- S in place of one Ni atom in the top plane of the ferromagnetic Ni(100) surface, S moves off-site on relaxation: r2SCAN+rVV10 on rescaled rev-vdW-DF2 geometries (remark: the same calculation in rev-vdW-DF2 missed its lab check on pure metals) substitution energy (S taken from gaseous H2S minus H2, Ni returned to ferromagnetic solid Ni) -2.03 eV, segregation energy (from the like site 5.2 Å deep, negative if this site is favored) -2.54 eV
- substitutional Ga at a site 4.6 Å below the Mo(100) surface: rev-vdW-DF2 (remark: this method missed its lab check on pure metals; run without spin, though it may be magnetic) substitution energy (Ga taken from gaseous GaH3 minus 3/2 H2, Mo returned to solid Mo) -1.19 eV
- N in place of one Si atom 2.3 Å below the Mo/Si-terminated tetragonal MoSi2(110) surface, N relaxes off the site: r2SCAN+rVV10 on rescaled rev-vdW-DF2 geometries (remark: the same calculation in rev-vdW-DF2 missed its lab check on pure metals) substitution energy (N taken from gaseous NH3 minus 3/2 H2, Si returned to solid Si) 3.84 eV, segregation energy (from the like site 4.5 Å deep, negative if this site is favored) -0.38 eV
- Mg_Cu in the outermost atomic layer of Cu(110): r2SCAN+rVV10 on rescaled rev-vdW-DF2 geometries (remark: the same calculation in rev-vdW-DF2 missed its lab check on pure metals) substitution energy (Mg taken from solid Mg, Cu returned to solid Cu) -0.82 eV, segregation energy (from the like site 3.7 Å deep, negative if this site is favored) -0.91 eV
- substitutional C at the Al site 2.1 Å below the Al/Ni-terminated NiAl(110) surface, C moves off-site on relaxation: BEEF-vdW on rescaled rev-vdW-DF2 geometries (remark: the same calculation in rev-vdW-DF2 missed its lab check on pure metals; metastable, as a structure with a displaced host atom lies lower) substitution energy (C taken from gaseous CH4 minus 2 H2, Al returned to solid Al) 4.90 eV
- Si-terminated NbSi$_2$(10$\bar{1}$2) with one Si atom in the surface plane replaced by Mo, Mo moves off-site on relaxation: RPBE on rescaled rev-vdW-DF2 geometries (remark: the same calculation in rev-vdW-DF2 missed its lab check on pure metals) substitution energy (Mo taken from solid Mo, Si returned to solid Si) 2.28 eV, segregation energy (from the like site 4.1 Å deep, negative if this site is favored) 0.13 eV
- Ru in place of one Ir atom 4.4 Å below the Ir(111) surface: RPBE on rescaled rev-vdW-DF2 geometries (remark: the same calculation in rev-vdW-DF2 missed its lab check on pure metals) substitution energy (Ru taken from solid Ru, Ir returned to solid Ir) -0.17 eV
- substitutional Sn at the Co site 4.3 Å below the Co/Si-terminated CoSi(100) surface: r2SCAN+rVV10 on rescaled rev-vdW-DF2 geometries (remark: the same calculation in rev-vdW-DF2 missed its lab check on pure metals; the slab may have a lower magnetic state; the clean slab may be magnetic) substitution energy (Sn taken from solid α-Sn, Co returned to ferromagnetic solid Co) 4.99 eV
- Sb substituting for one Rh atom 4.5 Å beneath the stepped Rh(211) surface: RPBE on rescaled rev-vdW-DF2 geometries (remark: the same calculation in rev-vdW-DF2 missed its lab check on pure metals) substitution energy (Sb taken from gaseous SbH3 minus 3/2 H2, Rh returned to solid Rh) -1.20 eV
- O_Al in CuAl$_2$(001) (θ phase, Al termination, depth 4.7 Å), O moves off-site on relaxation: RPBE on rescaled rev-vdW-DF2 geometries (remark: the same calculation in rev-vdW-DF2 missed its lab check on pure metals) substitution energy (O taken from gaseous H2O minus H2, Al returned to solid Al) -0.11 eV
- Co in place of one Ru atom 2.1 Å below the Ru(0001) surface: BEEF-vdW on rescaled rev-vdW-DF2 geometries (remark: the same calculation in rev-vdW-DF2 missed its lab check on pure metals; its moment differs between functionals, so its structure may too) substitution energy (Co taken from ferromagnetic solid Co, Ru returned to solid Ru) 0.41 eV
- Si substituting for one Ta atom at a depth of 0.8 Å in Si-terminated TaSi$_2$(10$\bar{1}$2), Si moves off-site on relaxation: rev-vdW-DF2 (remark: this method missed its lab check on pure metals) substitution energy (Si taken from solid Si, Ta returned to solid Ta) 2.39 eV, segregation energy (from the like site 4.2 Å deep, negative if this site is favored) -1.53 eV